DFT results

## monoclinic HfO2 (P21/c), Mg on Hf's site next to interstitial H, net spin 1 μB at charge -2 and 0 μB at charge -3, in a metastable form at charge -2
HSE06 results
remark: one charge is never the lowest (negative U); the pair isn't bound at some charges; one vibration describes it poorly; such values missed their lab check
Huang Rhys factor (charge -2, from the geometry of charge -3): 22
effective phonon energy (charge -2, along the -2/-3 configuration coordinate): 89 meV
effective phonon energy (charge -3, along the -2/-3 configuration coordinate): 47 meV

## wurtzite GaN (P63mc), vacancy of Ga next to interstitial F, net spin 0 μB at charge -2 and 1 μB at charge -3
HISS results
remark: a lower electronic state was found; one charge is never the lowest (negative U); one vibration describes it poorly; such values missed their lab check
Huang Rhys factor (charge -2, from the geometry of charge -3): 92
effective phonon energy (charge -2, along the -2/-3 configuration coordinate): 32 meV
effective phonon energy (charge -3, along the -2/-3 configuration coordinate): 34 meV

## cubic diamond (C), aluminum–hydrogen defect pair (Al_C–H_i), net spin 0 μB at charge 0 and 1 μB at charge -1
HISS results
remark: the pair isn't bound at some charges; one vibration describes it poorly; such values missed their lab check
Huang Rhys factor (charge 0, from the geometry of charge -1): 14
effective phonon energy (charge 0, along the 0/-1 configuration coordinate): 141 meV
effective phonon energy (charge -1, along the 0/-1 configuration coordinate): 110 meV
emission width at 0 K (hole capture at charge -1): 0.21 eV

## alpha-quartz SiO2 (P3221), Ge on Si's site next to Sn on Si's site, net spin 0 μB at charge 0 and 1 μB at charge -1
DD-r²SCAN results
remark: the same atoms are lower as another defect; one vibration describes it poorly; such values missed their lab check
Huang Rhys factor (charge 0, from the geometry of charge -1): 91
effective phonon energy (charge 0, along the 0/-1 configuration coordinate): 22 meV
Huang Rhys factor (charge -1, from the geometry of charge 0): 56
effective phonon energy (charge -1, along the 0/-1 configuration coordinate): 28 meV
emission width at 0 K (hole capture at charge -1): 0.66 eV

## beta-Si3N4 (P63/m), Si on N's site next to interstitial H, on the N site with 3 Si neighbours at a mean 1.74 Å, net spin 0 μB at charge 0 and 1 μB at charge -1
r²SCAN results
remark: one charge is never the lowest (negative U); one vibration describes it poorly; such values missed their lab check
Huang Rhys factor (charge 0, from the geometry of charge -1): 38
effective phonon energy (charge 0, along the 0/-1 configuration coordinate): 43 meV
effective phonon energy (charge -1, along the 0/-1 configuration coordinate): 41 meV
emission width at 0 K (hole capture at charge -1): 0.58 eV

## alpha-Al2O3 (#167), silver at an interstitial site (Ag_i), net spin 1 μB at charge 0 and 0 μB at charge -1, in a metastable form at charge 0
HSE06 results
remark: one charge is never the lowest (negative U); one vibration describes it poorly; such values missed their lab check
Huang Rhys factor (charge 0, from the geometry of charge -1): 59
effective phonon energy (charge 0, along the 0/-1 configuration coordinate): 27 meV
Huang Rhys factor (charge -1, from the geometry of charge 0): 35
effective phonon energy (charge -1, along the 0/-1 configuration coordinate): 43 meV
emission width at 0 K (hole capture at charge -1): 0.63 eV

## monoclinic ZrO2 (#14), native oxygen interstitial (O_i), net spin 1 μB at charge +1 and 0 μB at charge 0
HSE06 results
remark: one charge is never the lowest (negative U); one vibration describes it poorly; from an extrapolated curve; such values missed their lab check
Huang Rhys factor (charge +1, from the geometry of charge 0): 44

## β-Ga2O3, titanium–vacancy defect pair (Ti_Ga–V_O), on the Ga site with 6 O neighbours at a mean 2.00 Å and the O site with 4 Ga neighbours at a mean 2.01 Å, net spin 1 μB at charge +2 and 0 μB at charge +1, in a metastable form at charge +1
r²SCAN results
remark: one charge is never the lowest (negative U); it has rearranged away from the named sites; the pair isn't bound at some charges; one vibration describes it poorly; such values missed their lab check
Huang Rhys factor (charge +2, from the geometry of charge +1): 18
effective phonon energy (charge +2, along the +2/+1 configuration coordinate): 27 meV
effective phonon energy (charge +1, along the +2/+1 configuration coordinate): 26 meV

## 2H-AlN, calcium–hydrogen defect pair (Ca_Al–H_i), net spin 0 μB at charge 0 and 1 μB at charge -1, in a metastable form at charge -1
DD-r²SCAN results
remark: one charge is never the lowest (negative U); one vibration describes it poorly; such values missed their lab check
Huang Rhys factor (charge 0, from the geometry of charge -1): 24
effective phonon energy (charge 0, along the 0/-1 configuration coordinate): 161 meV
effective phonon energy (charge -1, along the 0/-1 configuration coordinate): 76 meV
emission width at 0 K (hole capture at charge -1): 1.08 eV

## B4 ZnO, indium–vacancy defect pair (In_Zn–V_O), net spin 0 μB at charge +3 and 1 μB at charge +2, in a metastable form at charge +2
HISS results
remark: one charge is never the lowest (negative U); the pair isn't bound at some charges; one vibration describes it poorly; from an extrapolated curve; such values missed their lab check
Huang Rhys factor (charge +2, from the geometry of charge +3): 82

## sphalerite ZnTe, antimony substitutional on zinc (Sb_Zn), net spin 0 μB at charge +1 and 1 μB at charge 0
DD-r²SCAN results
remark: one vibration describes it poorly; such values missed their lab check
Huang Rhys factor (charge +1, from the geometry of charge 0): 72
effective phonon energy (charge +1, along the +1/0 configuration coordinate): 9 meV
Huang Rhys factor (charge 0, from the geometry of charge +1): 120
effective phonon energy (charge 0, along the +1/0 configuration coordinate): 7 meV
emission width at 0 K (electron capture at charge +1): 0.16 eV
emission width at 0 K (hole capture at charge 0): 0.09 eV